Calculated properties

| Compound | Case | Functional | Remark | Nuclear quadrupole interaction constant C_Q(¹¹⁵In) [MHz] | Asymmetry η_Q of the quadrupole coupling tensor |
|---|---|---|---|---|---|
| non-crystalline InGaZnO4 formed by cooling at 270 kelvin per picosecond | In atom (bonded to 6 O; 3.86 Å from the defect) at interstitial H (charge -1; as H on metal; nearest metals Zn at 1.6 Å, In at 2.1 Å, Ga at 2.3 Å, Ga at 2.9 Å and Ga at 3.0 Å) | r2SCAN | such values missed their lab check, which had only other elements; a learned potential made the glass; usually not the lowest form at this charge | -291 | 0.63 |